DFT results

N_O in a-In₂O₃, fourfold oxygen site, In–O bonds of 2.10, 2.18, 2.21 and 2.22 Å before substitution, ε_F at the CBM, ½N₂ and ½O₂ as references by DD-PBE0 (remark: a learned potential made the glass; not checked against measurements, and a related check on crystals missed; a single hole may be bound too weakly; one site in one model) → formation energy at charge 0 4.69 eV
CH₂CC adsorbed on the Ru(10-11) surface by rev-vdW-DF2 (remark: this method missed its lab check) → formation energy ΔE_f with respect to gaseous CH₄ and H₂ 2.42 eV
F interstitial in amorphous InGaZnO₄ (cooling rate 270 K/ps), fluoride site at q = -1, bond lengths F–Zn 2.09 Å, F–In 2.17 and 2.23 Å, Fermi level at the CBM, relative to ½F₂ by HISS (remark: a learned potential made the glass; not checked against measurements; one site in one model; includes a lasting rearrangement of the glass) → formation energy at charge -1 -4.35 eV
NBN adsorbed on the Mo(110) surface by RPBE//rev-vdW-DF2 (remark: the same calculation in rev-vdW-DF2 missed its lab check) → E_f [NH₃(g)/BH₃(g)/H₂(g) reference] -2.06 eV
CHCHCHCHC adsorbed on the Ir(111) surface by optB88-vdW//rev-vdW-DF2 (remark: the same calculation in rev-vdW-DF2 missed its lab check) → formation energy ΔE_f with respect to gaseous CH₄ and H₂ 4.21 eV
SiFN(CH₃)₂ on the Si-terminated (10-12) surface of NbSi₂ by r2SCAN+rVV10//rev-vdW-DF2 (remark: the same calculation in rev-vdW-DF2 missed its lab check) → formation energy with gas-phase CH₄, NH₃, SiH₄, HF and H₂ molecules as reference -0.84 eV
CH₂CHC(O)CHCCHC adsorbed on the Rh(111) surface by optB88-vdW//rev-vdW-DF2 (remark: the same calculation in rev-vdW-DF2 missed its lab check) → E_f [CH₄(g)/H₂O(g)/H₂(g) reference] 6.98 eV
CH₃CHC adsorbed on the Co(0001) surface by rev-vdW-DF2 (remark: this method missed its lab check) → formation energy ΔE_f with respect to gaseous CH₄ and H₂ 2.45 eV
Al(CH3CH(CH2)CH3)2 adsorbed on Al/Ir-terminated IrAl(110) by RPBE//rev-vdW-DF2 (remark: the same calculation in rev-vdW-DF2 missed its lab check) → ΔE_f (vs. Al(s), CH₄(g), H₂(g)) 5.64 eV
CHCHCC adsorbed on the Al/Co termination of CoAl(110) by rev-vdW-DF2 (remark: this method missed its lab check) → formation energy ΔE_f with respect to gaseous CH₄ and H₂ 4.84 eV
adsorbed SiHCl₂ on tetragonal MoSi₂(112) (Si termination, 9.7 N/nm² preadsorbed), simulation cell of 1.24 nm² in the surface plane by r2SCAN+rVV10//rev-vdW-DF2 (remark: the same calculation in rev-vdW-DF2 missed its lab check on clean surfaces; the surface itself rearranges; the layer has a lower arrangement that the search missed; may include a further rebuilding of the surface) → E_f [HCl(g)/SiH₄(g)/H₂(g) reference] -2.82 eV
atomic H adsorbed on Si-terminated CoSi2(111) precovered with 1.3 Co(Cp) per nm², 1.49 nm² cell by optB88-vdW//rev-vdW-DF2 (remark: the same calculation in rev-vdW-DF2 missed its lab check on clean surfaces) → energy of formation from H₂(g) -0.24 eV
Ta(HN(CH3)2)(N(CH3)2)2(NH2) adsorbed on N-terminated ε-TaN(10-11) by optB88-vdW//rev-vdW-DF2 (remark: the same calculation in rev-vdW-DF2 missed its lab check) → ΔE_form (ref. Ta(s), CH₄(g), NH₃(g), H₂(g)) 0.30 eV
interstitial H in non-crystalline In-Zn oxide of metal ratio In:Zn = 5:1, mean over sites, E_F = E_CBM, vs. ½H₂ by HISS (remark: a learned potential made the glass; not checked against measurements) → formation energy at charge +1 -0.97 eV, formation energy E_form at net charge -1, using only hydride-type structures at net charge -1 1.11 eV
a Si vacancy near the interface of pseudomorphic Si0.5Ge0.5 on Si(001), 3.4 Å into the Si from interface 1, at a site bonded to 4 Si, Fermi level at the VBM of Si0.5Ge0.5, against Si by r2SCAN (remark: one site in one model; the defect moves or rebonds away from this site; not checked against measurements) → formation energy of the defect with charge q = -1 3.99 eV
CHC(C)O adsorbed on the Cu(111) surface by optB88-vdW//rev-vdW-DF2 (remark: the same calculation in rev-vdW-DF2 missed its lab check) → E_f [CH₄(g)/H₂O(g)/H₂(g) reference] 6.97 eV
BHCl adsorbed on the W(110) surface by rev-vdW-DF2 (remark: this method missed its lab check) → E_f [BH₃(g)/HCl(g)/H₂(g) reference] -3.14 eV
SiH₂ on the Si-terminated (10-12) surface of TaSi₂ by optB88-vdW//rev-vdW-DF2 (remark: the same calculation in rev-vdW-DF2 missed its lab check) → formation energy ΔE_f with respect to gaseous SiH₄ and H₂ -0.65 eV